Simulation summary

We ran TM on γ-CMo and found that its D(E) averaged from about 0.2 eV below to about 0.2 eV above EF is 0.207 states/eV per atom and its mean Fermi speed is 5.602 10⁵ m/s. When Cr2NbWN4 in P3m1 (-0.8% biaxial strain in the (0001) plane) is calculated with DFT-PBEsol, the D(E) averaged from about 0.2 eV below to about 0.2 eV above EF is 0.438 states/eV per atom, the strain-induced change in total energy is 2.527 meV per atom and the average in-plane stress (σxx + σyy)/2 (tensile > 0) is -4.367 GPa. We ran HISS+SOC on B4VW in Pmmm (+1% [100] uniaxial strain) and found that its D(E) averaged from about 0.2 eV below to about 0.2 eV above EF is 0.283 states/eV per atom, its strain-induced change in total energy is 1.602 meV per atom and its stress along the uniaxial loading direction (positive for tension) is 6.252 GPa. We ran DFT (r2SCAN) on CoCuTi4 in P4/mmm ((110) biaxial strain, ε = +1%) and found that its D(E) averaged from about 0.2 eV below to about 0.2 eV above EF is 0.614 states/eV per atom, its spin polarisation near the Fermi level is 4.09 %, its maximum atom-resolved spin moment is 1.187 Bohr magnetons, its strain-induced change in total energy is 1.751 meV per atom and its average in-plane stress (σxx + σyy)/2 (tensile > 0) is 2.025 GPa.